Calculated properties

Al₇BeLi₃MgSb₄Te₈ (P1) was studied in r2SCAN+rVV10, where its ρ_calc equals 4.17 g/cm³ and its energy above the convex hull of competing phases equals 27 meV atom⁻¹.